Computed values

| Formula | Case | Functional | Remark | Zn 1s binding energy shift without final-state effects, relative to the Zn average in the defect-free film [eV] | Zn 1s binding energy shift without final-state effects, relative to the same atom in the absence of the defect [eV] |
|---|---|---|---|---|---|
| non-crystalline Ga-Zn oxide of metal composition Ga:Zn = 1:5 | Zn atom (bonded to 4 O; 2.83 Å from the defect) at interstitial H (charge -1; as a hydroxyl; nearest metals Ga at 2.4 Å, Zn at 2.6 Å, Zn at 2.7 Å, Zn at 2.8 Å and Zn at 2.8 Å) | DFT (r2SCAN) | not checked against measurements; a learned potential made the glass; metals trap two of the electrons, and in HSE06 such forms are almost never as stable as charge +1; includes a lasting rearrangement of the glass; without the cell's charged background, about 0.2 eV higher per unit of positive charge; with the core hole its sign may differ | 0.09 | 0.11 |